DFT results

Formula & System & Theory & Remark & Result \\
\hline
reaction Si(SiH₃)(OH)₂-SiH₃ + F⁻ (Si-Si cleavage, aqueous, Si cluster model) & 6 extra explicit H2O, [etchant] = 1 M, associative pathway & r2SCAN-D4/SMD//B3LYP-D4 & this method missed its lab check & Gibbs energy barrier at 25 °C (largest rise from the reactants or any minimum reached first) 41.7 kJ/mol; log10 of the Eyring rate per bond in s⁻¹ (25 °C, 1 mol/L of etchant) 5.5 \\
Si(NHSiH₃)(OH)₂-NHSiH₃ + NH₄⁺/HF₂⁻ reaction in water (Si–N cleavage, silicon nitride cluster model) & associative mechanism, not the lowest pathway located, 3 additional explicit waters, preformed etchant complex at 1 mol/L & ωB97M-V/C-PCM//B3LYP-D4 & this method missed its lab check; ωB97M-V's Si-N barriers are far below those from measured etch rates & Gibbs energy barrier at 25 °C (largest rise from the reactants or any minimum reached first) 58.0 kJ/mol \\
aqueous-phase oxidation of Si(GeH₃)(OH)₂-GeH₃ (a model cluster for SiGe) with H₂O₂ at the Si-Ge bond & microsolvated by 2 additional H2O, c(etchant) = 1 mol/L, oxidation in multiple steps & ωB97M-V/C-PCM//B3LYP-D4 & this method missed its lab check; a lower path may exist; ωB97M-V's barriers for Ge and SiGe are far above those from measured etch rates & Gibbs energy barrier at 25 °C (largest rise from the reactants or any minimum reached first) 100.7 kJ/mol; log10 of the Eyring rate per bond in s⁻¹ (25 °C, 1 mol/L of etchant) -4.9 \\
Ti-O bond scission by aqueous HF₂⁻ in TiF₃-OSi(OH)₃ (a model cluster for Ti silicate) & 3 additional explicit waters, etchant concentration 1 mol/L, via initial coordination of the entering group to the metal & ωB97M-V/C-PCM//B3LYP-D4 & this method missed its lab check; the metal has fewer neighbors than in many solids, so may react far more easily than its film; the metal may hold too few waters; ωB97M-V's barriers on metals are below measured ones; forms with a further bridge, which can be much lower, were left out & Gibbs energy barrier at 25 °C (largest rise from the reactants or any minimum reached first) 40.7 kJ/mol; log10 of the Eyring rate per bond in s⁻¹ (25 °C, 1 mol/L of etchant) 5.7 \\